AuAg8, (110) thin film, about 12 Å thick ({100} on the underlying cubic axes), with Cd for the outermost Ag by hybrid DFT (HSE06) (remark: doubtful) → work function 4.07 eV
SrAgAl2Si (Imm2), (100) surface, 4.2 Å film by v2-sregTM → work function 3.47 eV
MgLaZnIn2 (I-4m2), (100) surface, 9.0 Å film by r²SCAN+rVV10 → work function 3.28 eV
RhPt2Ni2Al5, (110) thin film, about 8 Å thick (on the ordered crystal's own axes) by DFT (r2SCAN) → work function 4.85 eV
Ca3Ir2Zn3 (Cmcm), (001) facet, 22.2 Å film by HISS → work function 3.76 eV
SrZrPt2 (P4/mmm), (110) facet, 4.8 Å film by DFT (r2SCAN) → work function 2.90 eV
Ti2TaMn (P4/mmm), (110) facet, 16.8 Å film by DFT (PBEsol) → work function 4.52 eV
Pt2NiCu3 (C2/m), (100) facet, 11.7 Å film by DFT (PBEsol) → work function 4.95 eV